DFT (r2SCAN) gives Al substituting for Ta at the (11-22) twin boundary in WC-type TaN (most stable site, one solute atom per 0.84 nm²) a minimum Al-N distance from the solute of 1.95 Å, a minimum Al-Ta distance from the solute of 2.64 Å, a m_Hirshfeld of the Al solute of 0.02 μ_B and a Voronoi cell volume of the Al solute of 15.5 Å^3.